monoclinic (P21/c) HfO2 with Ca on 3.12% of the cation sites and compensating vacancies on 1.56% of the O sites, clamped to the polar phase's (111) plane at -1% biaxial strain, in its own lowest orientation, one quasi-random Hf31CaO63 cell
functional: DFT-LDA
remark: not checked against measurements; the monoclinic phase is strongly distorted
mean static permittivity (at fixed strain): 21.1
static permittivity normal to the film (at fixed strain, with its long axis at about 55° to the film's normal, its twofold axis at about 55° to the film's normal and the normal within its acute angle): 19.7
mean optical permittivity: 4.91
lowest principal static permittivity (at fixed strain): 15.3
middle principal static permittivity (at fixed strain): 20.4
highest principal static permittivity (at fixed strain): 27.6

tetragonal (P42/nmc) ZrO2 co-doped with 3.12 at.% Lu and 3.12 at.% Nb (cation basis), stress-free, one quasi-random Zr30LuNbO64 cell
functional: DFT-LDA
remark: the same calculation in r2SCAN+rVV10 missed its lab check
mean static permittivity (at fixed strain): 39.9
lowest principal static permittivity (at fixed strain): 21.1
middle principal static permittivity (at fixed strain): 47.5
highest principal static permittivity (at fixed strain): 51.2

t-phase Hf0.5Zr0.5O2 (P42/nmc) with 3.12% Mg (cation-site basis) and 1.56% compensating O vacancies (O-site basis), clamped to the polar phase's (001) plane at -3% biaxial strain, in its own lowest orientation, one quasi-random Zr16Hf15MgO63 cell
functional: DFT-LDA
remark: the same calculation in r2SCAN+rVV10 missed its lab check
mean static permittivity (at fixed strain): 35.6
static permittivity normal to the film (at fixed strain, with its fourfold axis along the film's normal): 19.5
lowest principal static permittivity (at fixed strain): 19.5
middle principal static permittivity (at fixed strain): 39.9
highest principal static permittivity (at fixed strain): 47.2

rutile TiO2 with 1 Nd for Ti and 1 Ta for Ti in 8 formula units, lowest arrangement found, stress-free, space group P1, the ideal rutile cell's axes a ≤ b, single domain at 0 K and fixed strain
functional: r²SCAN+rVV10 with PBEsol's Born charges and ε∞
remark: this method missed its lab check; functionals give different forms of the rutile cell; functionals disagree over twofold along one direction; the cell is polar, so this may be a frozen ferroelectric's response; undoped rutile TiO2 comes out much too soft
mean static permittivity: 70.8
static permittivity along a: 55.6
static permittivity along b: 72.1
static permittivity along c: 84.8

Ga-doped anatase TiO2 with 2 Ga on the Ti sublattice and 2 Li at interstitial sites per 8 f.u., lowest arrangement found, stress-free, space group P-1, the ideal anatase cell's axes a ≤ b, single domain at 0 K and fixed strain
functional: DFT (PBEsol)
remark: the same calculation in r2SCAN+rVV10 missed its lab check
mean static permittivity: 59.8
static permittivity along a: 101
static permittivity along b: 53.0
static permittivity along c: 25.3

MgO in the rock-salt structure with Be occupying 2 of the 16 Mg sites in the cell, one quasi-random cell, (001) film clamped to the lattice of NbN, space group P1, pseudocubic axes a ≤ b, single domain at 0 K and fixed strain
functional: DFT (PBEsol)
remark: the same calculation in r2SCAN+rVV10 missed its lab check; r2SCAN+rVV10 misses the rise in permittivity seen in real (Be,Mg)O films
mean static permittivity: 14.1
static permittivity normal to the film: 7.97
static permittivity along a: 17.0
static permittivity along b: 17.3
static permittivity along c: 7.98

t-phase HfO2 (space group P42/nmc) with 12.5 cation% Sn, stress-free, one quasi-random Hf28Sn4O64 cell
functional: r2SCAN meta-GGA
remark: the same calculation in r2SCAN+rVV10 missed its lab check; the tetragonal cell is distorted, and is tetragonal only on average
mean static permittivity (at fixed strain): 41.8
lowest principal static permittivity (at fixed strain): 17.0
middle principal static permittivity (at fixed strain): 46.4
highest principal static permittivity (at fixed strain): 62.1

t-phase Hf0.5Zr0.5O2 (P42/nmc) with 6.25% Co (cation-site basis) and 3.12% compensating O vacancies (O-site basis), stress-free, one quasi-random Hf15Zr15Co2O62 cell
functional: HSE06 hybrid DFT
remark: the same calculation in r2SCAN+rVV10 missed its lab check; the tetragonal cell is distorted, and is tetragonal only on average
mean static permittivity (at fixed strain): 41.8
lowest principal static permittivity (at fixed strain): 20.0
middle principal static permittivity (at fixed strain): 37.3
highest principal static permittivity (at fixed strain): 67.9

P21/c Hf0.5Zr0.5O2 with 18.8% of the cations replaced by La, charge-balanced by O vacancies at 4.69% site concentration, stress-free, one quasi-random Hf13Zr13La6O61 cell
functional: DFT (PBEsol)
remark: the monoclinic phase is strongly distorted
mean static permittivity (at fixed strain): 20.9
lowest principal static permittivity (at fixed strain): 18.2
middle principal static permittivity (at fixed strain): 21.2
highest principal static permittivity (at fixed strain): 23.4

tetragonal (P42/nmc) Hf0.5Zr0.5O2 co-doped with Y on 6.25% and Ge on 3.12% of the cation sites, with compensating vacancies on 1.56% of the O sites, stress-free, one quasi-random Zr15Hf14Y2GeO63 cell
functional: HSE06 hybrid DFT
remark: the same calculation in r2SCAN+rVV10 missed its lab check
mean static permittivity (at fixed strain): 35.7
lowest principal static permittivity (at fixed strain): 20.5
middle principal static permittivity (at fixed strain): 43.1
highest principal static permittivity (at fixed strain): 43.6

polar orthorhombic (Pca21) HfO2 with Al on 3.12% of the cation sites and Nb on 3.12% of the cation sites, stress-free, one quasi-random Hf30AlNbO64 cell
functional: DFT (PBEsol)
mean static permittivity (at fixed strain): 23.1
static permittivity along the long axis a (at fixed strain): 20.3
static permittivity along b (at fixed strain): 25.5
static permittivity along the polar axis c (at fixed strain): 23.5

perovskite SrTiO3/LaAlO3 (111) superlattice, 2 and 2 cation planes in turn, stress-free, space group P1, pseudocubic axes a ≤ b ≤ c, single domain at 0 K and fixed strain
functional: DFT (PBEsol)
remark: the same calculation in r2SCAN+rVV10 missed its lab check; functionals give different space groups; the cell is polar, so this may be a frozen ferroelectric's response; omits the quantum motion that keeps real SrTiO3 non-polar
mean static permittivity: 44.9
static permittivity normal to the layers: 46.2
static permittivity along a: 44.8
static permittivity along b: 44.8
static permittivity along c: 45.3

Pca2₁ Hf0.5Zr0.5O2, (101) film at +2% biaxial strain, one quasi-random Hf16Zr16O64 cell
functional: r2SCAN meta-GGA
remark: not checked against measurements
mean static permittivity (at fixed strain): 26.4
static permittivity normal to the film (at fixed strain): 23.8
mean optical permittivity: 4.87
static permittivity along the long axis a (at fixed strain): 21.2
static permittivity along b (at fixed strain): 30.1
static permittivity along the polar axis c (at fixed strain): 28.0

tetragonal (P42/nmc) HfO2 with Gd on 12.5% of the cation sites, Ce on 6.25% of the cation sites and compensating vacancies on 3.12% of the O sites, stress-free, one quasi-random Hf26Gd4Ce2O62 cell
functional: r2SCAN meta-GGA
remark: the same calculation in r2SCAN+rVV10 missed its lab check; the tetragonal cell is distorted, and is tetragonal only on average
mean static permittivity (at fixed strain): 28.6
lowest principal static permittivity (at fixed strain): 26.2
middle principal static permittivity (at fixed strain): 27.6
highest principal static permittivity (at fixed strain): 32.0

Pca2₁ ZrO2, (011) film at -3% biaxial strain
functional: r2SCAN meta-GGA
remark: not checked against measurements
mean static permittivity (at fixed strain): 24.9
static permittivity normal to the film (at fixed strain): 26.7
mean optical permittivity: 5.06
static permittivity along the long axis a (at fixed strain): 20.1
static permittivity along b (at fixed strain): 26.5
static permittivity along the polar axis c (at fixed strain): 28.0

P21/c Hf0.5Zr0.5O2 with 18.8% of the cations replaced by Nd, charge-balanced by O vacancies at 4.69% site concentration, stress-free, one quasi-random Hf13Zr13Nd6O61 cell
functional: r2SCAN meta-GGA
remark: a more distorted form of the stress-free monoclinic phase is lower
mean static permittivity (at fixed strain): 19.3
lowest principal static permittivity (at fixed strain): 16.9
middle principal static permittivity (at fixed strain): 20.0
highest principal static permittivity (at fixed strain): 21.1

polar orthorhombic (Pca21) Hf0.5Zr0.5O2 with Y on 6.25% of the cation sites, compensating vacancies on 1.56% of the O sites and uncompensated vacancies on 1.56% of the O sites, stress-free, one quasi-random Hf15Zr15Y2O62 cell
functional: DFT (PBEsol)
remark: not checked against measurements
mean static permittivity (at fixed strain): 24.5
mean optical permittivity: 5.54
static permittivity along the long axis a (at fixed strain): 21.3
static permittivity along b (at fixed strain): 26.1
static permittivity along the polar axis c (at fixed strain): 26.2

Pca2₁ Hf0.5Zr0.5O2 with La on 3.12% and Ta on 3.12% of the cation sites, stress-free, one quasi-random Hf15Zr15LaTaO64 cell
functional: DFT (PBEsol)
mean static permittivity (at fixed strain): 25.2
static permittivity along the long axis a (at fixed strain): 22.0
static permittivity along b (at fixed strain): 27.9
static permittivity along the polar axis c (at fixed strain): 25.7

P21/c Hf0.25Zr0.75O2 with 3.12% of the cations replaced by Sr, charge-balanced by O vacancies at 1.56% site concentration, stress-free, one quasi-random Zr24Hf7SrO63 cell
functional: HSE06 hybrid DFT
mean static permittivity (at fixed strain): 19.0
lowest principal static permittivity (at fixed strain): 16.1
middle principal static permittivity (at fixed strain): 19.8
highest principal static permittivity (at fixed strain): 21.0

t-phase ZrO2 (P42/nmc) with 6.25% Nd (cation-site basis) and 1.56% compensating O vacancies (O-site basis), clamped to the polar phase's (111) plane at 0% biaxial strain, in its own lowest orientation, one quasi-random Zr30Nd2O63 cell
functional: DFT (PBEsol)
remark: the same calculation in r2SCAN+rVV10 missed its lab check; the tetragonal cell is distorted, and is tetragonal only on average
mean static permittivity (at fixed strain): 46.2
static permittivity normal to the film (at fixed strain, with its fourfold axis at about 55° to the film's normal): 47.4
lowest principal static permittivity (at fixed strain): 25.2
middle principal static permittivity (at fixed strain): 44.0
highest principal static permittivity (at fixed strain): 69.4

t-phase HfO2 (P42/nmc) with 6.25% Y (cation-site basis) and 1.56% compensating O vacancies (O-site basis), clamped to the polar phase's (111) plane at -1% biaxial strain, in its own lowest orientation, one quasi-random Hf30Y2O63 cell
functional: r²SCAN+rVV10
remark: this method missed its lab check; the tetragonal cell is distorted, and is tetragonal only on average
mean static permittivity (at fixed strain): 29.6
static permittivity normal to the film (at fixed strain, with its fourfold axis at about 55° to the film's normal): 28.7
lowest principal static permittivity (at fixed strain): 20.3
middle principal static permittivity (at fixed strain): 31.0
highest principal static permittivity (at fixed strain): 37.6

rutile cell of 8 TiO2 formula units in which 1 Al and 1 Ta occupy Ti sites, lowest arrangement found, (110) film at 0% biaxial strain, space group Cm, the ideal rutile cell's axes a ≤ b, single domain at 0 K and fixed strain
functional: DFT (PBEsol)
remark: the same calculation in r2SCAN+rVV10 missed its lab check; for one orientation of the dopants; the cell is polar, so this may be a frozen ferroelectric's response; undoped rutile TiO2 comes out much too soft
mean static permittivity: 119
static permittivity normal to the film: 144
static permittivity along a: 124
static permittivity along b: 124
static permittivity along c: 108

P21/c ZrO2 with 18.8% of the cations replaced by Sm, charge-balanced by O vacancies at 4.69% site concentration, stress-free, one quasi-random Zr26Sm6O61 cell
functional: DFT-LDA
mean static permittivity (at fixed strain): 19.0
lowest principal static permittivity (at fixed strain): 16.8
middle principal static permittivity (at fixed strain): 19.5
highest principal static permittivity (at fixed strain): 20.7

polar orthorhombic (Pca21) Hf0.5Zr0.5O2 with La on 3.12% of the cation sites, Ga on 3.12% of the cation sites and compensating vacancies on 1.56% of the O sites, stress-free, one quasi-random Hf15Zr15LaGaO63 cell
functional: r2SCAN meta-GGA
mean static permittivity (at fixed strain): 24.0
static permittivity along the long axis a (at fixed strain): 21.6
static permittivity along b (at fixed strain): 24.9
static permittivity along the polar axis c (at fixed strain): 25.5

P21/c ZrO2 with 6.25% of the cations replaced by Sc, charge-balanced by O vacancies at 1.56% site concentration, clamped to the polar phase's (001) plane at +1% biaxial strain, in its own lowest orientation, one quasi-random Zr30Sc2O63 cell
functional: DFT (PBEsol)
remark: not checked against measurements
mean static permittivity (at fixed strain): 21.0
static permittivity normal to the film (at fixed strain, with its long axis along the film's normal and its twofold axis in the film's plane): 17.5
mean optical permittivity: 5.27
lowest principal static permittivity (at fixed strain): 17.3
middle principal static permittivity (at fixed strain): 22.6
highest principal static permittivity (at fixed strain): 23.0

yttrium-doped Hf0.5Zr0.5O2 in the polar Pca2_1 phase, Y on 6.25% of cation sites with compensating V_O on 1.56% of O sites, (001) film at -2% biaxial strain, one quasi-random Hf15Zr15Y2O63 cell
functional: DFT (PBEsol)
remark: not checked against measurements
mean static permittivity (at fixed strain): 22.8
static permittivity normal to the film (at fixed strain): 25.1
mean optical permittivity: 5.25
static permittivity along the long axis a (at fixed strain): 19.7
static permittivity along b (at fixed strain): 23.6
static permittivity along the polar axis c (at fixed strain): 25.1

lutetium-doped ZrO2 in the polar Pca2_1 phase, Lu on 12.5% of cation sites with compensating V_O on 3.12% of O sites, stress-free, one quasi-random Zr28Lu4O62 cell
functional: DFT-LDA
remark: the polar phase is strongly distorted; the atoms moved further after the cell was relaxed, which leaves some stress
mean static permittivity (at fixed strain): 36.0
static permittivity along the long axis a (at fixed strain): 22.1
static permittivity along b (at fixed strain): 27.7
static permittivity along the polar axis c (at fixed strain): 58.0

dual cation-doped m-HfO2 (P21/c) with Al on 6.25% and Y on 6.25% of cation sites and charge-compensating vacancies on 3.12% of O sites, stress-free, one quasi-random Hf28Al2Y2O62 cell
functional: r2SCAN meta-GGA
mean static permittivity (at fixed strain): 17.2
lowest principal static permittivity (at fixed strain): 15.1
middle principal static permittivity (at fixed strain): 17.8
highest principal static permittivity (at fixed strain): 18.8

yttrium-doped ZrO2 in the polar Pca2_1 phase, Y on 6.25% of cation sites with compensating V_O on 1.56% of O sites, (001) film at -1% biaxial strain, one quasi-random Zr30Y2O63 cell
functional: DFT (PBEsol)
remark: not checked against measurements
mean static permittivity (at fixed strain): 25.7
static permittivity normal to the film (at fixed strain): 28.7
mean optical permittivity: 5.42
static permittivity along the long axis a (at fixed strain): 21.6
static permittivity along b (at fixed strain): 26.8
static permittivity along the polar axis c (at fixed strain): 28.7

Ti-doped monoclinic ZrO2 (P21/c) with 6.25% of cation sites substituted, clamped to the polar phase's (111) plane at +3% biaxial strain, in its own lowest orientation, one quasi-random Zr30Ti2O64 cell
functional: r2SCAN meta-GGA
remark: not checked against measurements
mean static permittivity (at fixed strain): 23.6
static permittivity normal to the film (at fixed strain, with its long axis at about 55° to the film's normal, its twofold axis at about 55° to the film's normal and the normal within its obtuse angle): 23.8
mean optical permittivity: 5.09
lowest principal static permittivity (at fixed strain): 18.3
middle principal static permittivity (at fixed strain): 24.9
highest principal static permittivity (at fixed strain): 27.8

lead-doped HfO2 in the polar Pca2_1 phase, Pb on 6.25% of cation sites with compensating V_O on 3.12% of O sites, stress-free, one quasi-random Hf30Pb2O62 cell
functional: r²SCAN+rVV10
mean static permittivity (at fixed strain): 21.9
static permittivity along the long axis a (at fixed strain): 20.3
static permittivity along b (at fixed strain): 22.4
static permittivity along the polar axis c (at fixed strain): 23.2

Pca2₁ HfO2 with In on 12.5% and Ta on 12.5% of the cation sites, stress-free, one quasi-random Hf24In4Ta4O64 cell
functional: r²SCAN+rVV10
mean static permittivity (at fixed strain): 21.9
static permittivity along the long axis a (at fixed strain): 19.6
static permittivity along b (at fixed strain): 23.7
static permittivity along the polar axis c (at fixed strain): 22.4